Computed values

Co2Cu3Ni2 (Imm2), at a pressure of 4 GPa
functional: HSE06
density of states within about 0.2 eV of the Fermi energy: 0.329 states/eV per atom
spin polarisation in the vicinity of the Fermi level: -32.48 %
maximum local spin moment: 2.215 Bohr magnetons

AuS2V (R-3m), at a pressure of 15 GPa
functional: v2-sregTM
density of states within about 0.2 eV of the Fermi energy: 0.399 states/eV per atom
mean carrier speed at the Fermi energy: 3.976 10⁵ m/s

CoNiRuSi6 (Imm2), at a pressure of 6 GPa
functional: PBEsol
density of states within about 0.2 eV of the Fermi energy: 0.321 states/eV per atom

KTe2Zr (R3m)
functional: PBEsol
density of states within about 0.2 eV of the Fermi energy: 0.522 states/eV per atom
mean carrier speed at the Fermi energy: 4.234 10⁵ m/s
G_Hill: 21.31 GPa
Young's modulus (Voigt–Reuss–Hill average): 53.88 GPa
C11: 63.20 GPa
C12: 21.90 GPa

GaPdPt2Sc4 (R-3m), uniaxially strained by -0.75% along [0001]
functional: HISS
density of states within about 0.2 eV of the Fermi energy: 0.454 states/eV per atom

Ag2BiIn5Ni2 (P3m1)
functional: LDA
density of states within about 0.2 eV of the Fermi energy: 0.478 states/eV per atom

Ti4NiGaN2 (P-6m2)
functional: WC
density of states within about 0.2 eV of the Fermi energy: 0.732 states/eV per atom

AlAsGaN (Pmm2)
functional: r2SCAN
density of states within about 0.2 eV of the Fermi energy: 0.111 states/eV per atom